Simulation summary

crystal  space group  method  electrons per atom (filled shells, O 2p)  band centre from the Fermi level (filled shells, O 2p) [eV]
tetragonal Eu1 O6 Ta2  P4/mmm  r2SCAN  4.9  -5.56